Calculated properties

crystal, system, theory, remark, "lg θeq for molecular adsorption at 250 °C, with no reactions considered"
β-Si3N4(0001) with 6.0 OH and 6.0 NH per nm², "(cyclopentadienyl)trimethoxohafnium adsorbed, 1.50 nm² cell, gas at 10 Pa", transition-state theory on ωB97M-V//r2SCAN+rVV10, not checked against measurements; the slab has a lower form, -5.8
OH-terminated amorphous SiO2 (4.1 OH nm⁻²), "tetrakis(dimethylamido)hafnium adsorbed on a full inhibitor layer of CF3COOH (bound by CF3COOH + OH* → C2O2F3* + H2O; 3.4 per nm²), at a gas pressure of 10 Pa, in a 1.45 nm² simulation cell", transition-state theory on HSE06-D3(BJ)//r2SCAN+rVV10, not checked against measurements; one patch of a glass that a learned potential made; the slab has a lower form; with estimated vibrations, -15.9
clean (110) surface of tungsten, "aniline adsorbed, at a gas pressure of 10 Pa, in a 1.13 nm² simulation cell", transition-state theory on r2SCAN+rVV10, -, 0.0
clean (110) surface of molybdenum, "Mo(CO)6 adsorbed on a full inhibitor layer of benzotriazole (bound by benzotriazole → C6H5N3*; 2.0 per nm²), at a gas pressure of 10 Pa, in a 1.54 nm² simulation cell", transition-state theory on rev-vdW-DF2//r2SCAN+rVV10, not checked against measurements; with estimated vibrations, -8.5